First-principles data

formula	symmetry	system	theory	remark	result
AlScSi (21-31) surface	P-62m	-	r2SCAN meta-GGA	-	surface energy γ 1.3 J/m^2
Cr<sub>3</sub>Mg<sub>2</sub>YS<sub>8</sub>	R-3m	temperature: 300	Boltzmann equation in PBEsol	without scattering by spins	directionally averaged lattice thermal conductivity κ<sub>l</sub> at room temperature from the phonon BTE with PBEsol force constants 8.45 W/m-K; lowest directional κ<sub>L</sub> at room temperature from the PBEsol phonon Boltzmann transport equation 8.20 W/m-K; PBEsol-BTE phonon thermal conductivity anisotropy factor (maximum/minimum) at room temperature 1.09
SrPb2SnTe4	R-3m	temperature: 300	r²SCAN+rVV10	-	lattice thermal conductivity along [001] at room temperature obtained by solving the BTE with r2SCAN force constants 0.81 W/m-K
MgSrN	Cmcm	-	r2SCAN meta-GGA	-	difference in reflectivity between polarization directions at a wavelength of 633 nm 4 points
CsNdZnTe3	Cmcm	(010) surface	r²SCAN+rVV10	-	surface energy γ 0.3 J/m^2
SnAuBa (110) surface	Imm2	-	r2SCAN meta-GGA	-	surface energy γ 0.7 J/m^2
B2 GaNi	-	-	r2SCAN meta-GGA	-	modulus of elasticity in shear 51 GPa; elastic modulus 140 GPa
Bi<sub>6</sub>Ca<sub>5</sub>O<sub>8</sub>Cl<sub>12</sub>	Immm	-	r2SCAN meta-GGA	-	phononic thermal conductivity κ<sub>ph</sub> parallel to the crystallographic a axis at room temperature from the BTE at the r2SCAN level 1.92 W/m-K; lattice thermal cond. κ<sub>latt</sub> ∥ b (T = 300 K, r2SCAN, Boltzmann eq.) 1.30 W/m-K; lattice thermal conductivity along [001] at room temperature obtained by solving the BTE with r2SCAN force constants 0.52 W/m-K; phonon mean-free-path at a normalised accumulated thermal conductivity of 0.5 at room temperature (Peierls–Boltzmann equation, r²SCAN) 5.8 nm; isotropic average of the lattice thermal conductivity tensor at room temperature without isotopic disorder (phonon Boltzmann equation, r2SCAN meta-GGA) 1.26 W/m-K; r2SCAN BTE 4ph share of heat-carrying phonon scattering at room temperature 19.4 %
Sc<sub>2</sub>SbO	Pmmn	-	r2SCAN meta-GGA	-	magnetic moment per atom 0.0 Bohr magnetons per atom
PbAgSbS<sub>3</sub>	P2<sub>1</sub>/c	gap: HSE06, wavelength: 589, thickness: 500	r²SCAN+rVV10 with independent particles and HSE06's gap	-	polarization-dependent absorption edge shift 0.15 eV; α at λ = 589 nm 1.10 per μm; maximum theoretical power conversion efficiency (PCE) of a solar absorber layer 500 nm thick 19.6 %; IPA optical dielectric constant 9.65
CaHo2ZrN4	I4/mmm	-	r2SCAN meta-GGA	4f moments left out	magnetic moment per atom 0.0 Bohr magnetons per atom
aluminum sulfide (Al<sub>2</sub>S<sub>3</sub>)	R-3c	-	r2SCAN meta-GGA	-	K<sub>0</sub> 106 GPa